We ran rev-vdW-DF2 on Ru(MeCp)2 adsorbed on Ru(0001) precovered with 7.5 NH per nm² (slab area 1.59 × 10⁻¹⁴ cm² per cell) (remark: the layer has a lower arrangement that the search missed) and found that its longest Ru-C bond length within the adsorbate is 2.21 Å and its longest C-C bond length within the adsorbate is 1.50 Å.
When the band of the torsion of OH bonded to Si (mixed with the bend of OH bonded to In; one mode per cell) at the reacting site before the step In-O-H* + HfCl4 → In-O-HfCl3* + HCl (earlier: InMe3 binds at O-H and loses Me as CH4, then H2O replaces the grafted group's Me with OH, releasing CH4 (twice)) on Q³ α-cristobalite SiO$_2$(101) surface (4.9 SiOH nm⁻²) (computational cell 1.6 nm² in area) is calculated with DFT-PBEsol (remark: not checked against measurements; less sure, as it couples to atoms that were held; rough, from few k-points), the infrared intensity (per cell, summed over both in-plane directions) is 55 km/mol.
When the decomposition of surface-bound HCOOH to surface-bound COOH and H on Ir(111) with 7.8 coadsorbed CO per nm² (slab area 1.03 × 10⁻¹⁴ cm² per cell) is calculated with harmonic transition-state theory on optB88-vdW//rev-vdW-DF2 (remark: the same calculation in rev-vdW-DF2 missed its lab check on clean surfaces' barriers; the layer rearranges into a higher form than its reference, and a lower one may exist; any barrier to entering the layer is left out; the saddle is mainly another motion than the bond's breaking), the log10 of the reaction probability per collision from the gas (300 °C, if the layer doesn't block it) is -6.8.
We ran rev-vdW-DF2 on the reaction RhCl(PF3)2* + Si* → Rh(PF3)2* + SiCl* on Rh(211) precovered with 4.5 Si per nm² (1.78 nm² cell) (remark: this method missed its lab check on clean surfaces' barriers; a bond is so stretched that an adsorbate may be little more than its pieces; it may split as it lands) and found that its activation barrier from the separately adsorbed reactants is 0.77 eV.
We ran RPBE on r²SCAN geometries on dissolved Mg in gold dialuminide [#225] (chemical potentials bounded by the elemental phases or spontaneous vacancy formation, competing compounds not considered) (remark: the same calculation in r2SCAN missed its lab check) and found that its equilibrium activation energy of diffusion by Al vacancies, from its most stable site (Au-rich) is 1.74 eV and its equilibrium activation energy of diffusion by Al vacancies, from its most stable site (Al-rich) is 2.37 eV.
We ran PBEsol on HSE06 geometries on a Ga-on-Zr substitution (Ga$_{Zr}$) in baddeleyite (zirconium(IV) oxide) (charge 0, spin 1/2, about C1 symmetry, nucleus: Zr with 7 O at 2.03 to 2.28 Å, 2.28 Å from the atom with the most spin) (remark: a lower, rearranged state exists; the sign means little, as η is near 1) and found that its quadrupole coupling eQVzz/h of ⁹¹Zr is -20.9 MHz.
When interphase-boundary diffusion of Ar along coincidence-matched Ru(0001)/Ti-terminated TiN(111) (domain-matched at 16:13 surface unit cells, 13.9° twist, TiN carrying strains of 0.3% and 0.3%) is calculated with DFT-r2SCAN (remark: this method missed its lab check; an idealized interface), the segregation energy from its most stable site in bulk Ru (negative if bound) is -1.87 eV.
We ran DD-r²SCAN on a F–Ba defect pair (F$_{O}$–Ba$_{Hf}$) in monoclinic hafnium(IV) oxide (O site type: 3 × Hf at mean 2.08 Å, spin polarization 1 μB at q = +2 and 0 μB at q = +1) (remark: from an extrapolated curve; such values missed their lab check) and found that its relaxation energy (charge +2, from the geometry of charge +1) is 1.23 eV and its Huang Rhys factor (charge +2, from the geometry of charge +1) is 42.
We ran DFT-r2SCAN on diffusion of interstitial Y in tungsten mononitride [#221] (remark: not checked against measurements) and found that its migration barrier (in all three dimensions) is 6.38 eV and its solution energy at the highest saddle (against bulk Y) is 7.08 eV.
We ran LAK on r²SCAN geometries on an In atom (with a share of the trapped electrons; neighbours O at 2.07, 2.22 and 2.28 Å; nearest metal Zn at 3.05 Å; 2.08 Å from the defect) at an O vacancy holding one H (charge -1; as H on metal; the missing O was bonded to 3 In and 1 Zn; nearest metals In at 2.1 Å, In at 2.1 Å, In at 2.4 Å, Zn at 2.4 Å and Zn at 3.0 Å) in InGaZnO$_4$ (amorphous) (remark: such values missed their lab check, which had only other elements; a learned potential made the glass; it may ionize in a larger cell; metals trap two of the electrons, and in HSE06 such forms are almost never as stable as charge +1) and found that its quadrupole coupling C_Q of ¹¹⁵In is -369 MHz and its field-gradient asymmetry η is 0.35.
We ran HSE06 ΔSCF on r²SCAN geometries on a Zn atom (with a share of the trapped electrons; neighbours O at 2.00, 2.04 and 2.13 Å; nearest metal Ga at 2.60 Å; 1.6 Å from the defect) at an O vacancy (charge 0; the missing O was bonded to 1 Ga and 2 Zn; nearest metals Ga at 1.5 Å, Zn at 1.6 Å, Zn at 2.5 Å, Ga at 3.2 Å and Ga at 3.5 Å) in amorphous Ga-Zn-O with Ga:Zn = 5:1 (remark: not checked against measurements; a learned potential made the glass) and found that its core-level Zn 2p binding-energy shift (relative to its element's mean in the defect-free film) is 0.05 eV.
We ran DFT-PBEsol on the clean RuO$_2$(110) surface with an adsorbed Sn_3 cluster (lowest-energy structure found, unreacted with the surface) (remark: the same calculation in r2SCAN+rVV10 missed its lab check; the program warned about an electronic state; the slab's magnetism may be an artefact) and found that its binding energy per atom against free atoms (positive if bound) is 4.02 eV.
When the P21/c monoclinic phase of ZrO$_2$ with Y dopants on 6.25% of cation sites and V co-dopants on 6.25% (fully relaxed, single Zr$_{28}$Y$_2$V$_2$O$_{64}$ SQS) is calculated with r²SCAN+rVV10 (remark: not checked against measurements), the Hill bulk modulus is 175 GPa and the Hill shear modulus is 77 GPa.
When SiF$_3$–NHCH$_3$ + H2O (aqueous Si–N cleavage assisted by H$_3$PO$_4$, SiCN cluster model) (3 additional explicit water molecules, 1 M etchant, associative mechanism) is calculated with LC-ωPBE-D3(BJ)/SMD//B3LYP-D4 (remark: this method missed its lab check; ωB97M-V's Si-N barriers are far below those from measured etch rates), the Gibbs energy barrier at 25 °C (largest rise from the reactants or any minimum reached first) is 67.2 kJ/mol and the log10 of the Eyring rate per bond in s⁻¹ (25 °C, 1 mol/L of etchant) is 1.0.
When an O atom (bonded to 2 In and 2 Zn; to 2 In, 1 Ga and 1 Zn without the defect; 3.04 Å from the defect) at an O vacancy holding one H (charge +1; as H on metal; the missing O was bonded to 2 Ga and 1 Zn; nearest metals Ga at 1.7 Å, Zn at 2.1 Å, Ga at 2.8 Å, Zn at 2.9 Å and In at 3.4 Å) in a-InGaZnO (In:Ga:Zn = 2:1:2) is calculated with DFT-r2SCAN (remark: not checked against measurements; a learned potential made the glass; includes a lasting rearrangement of the glass; without the cell's charged background, about 0.2 eV higher per unit of positive charge; with the core hole its sign may differ), the initial-state O 1s binding-energy shift (relative to its element's mean in the defect-free film) is -0.44 eV and the initial-state O 1s binding-energy shift (relative to the same atom without the defect) is -0.26 eV.
When N on O's site next to N on O's site in rutile GeO2 [P42/mnm] (in its lowest form at each charge) is calculated with DFT-r2SCAN (remark: its two charges lie on unlike sites or axes; not checked against measurements), the transition level above valence band (+2/0) is 0.40 eV, the pressure coefficient of the transition level's height above the valence band (+2/0) is -25 meV/GPa and the pressure coefficient of the transition level's depth below the conduction band (+2/0) is 76 meV/GPa.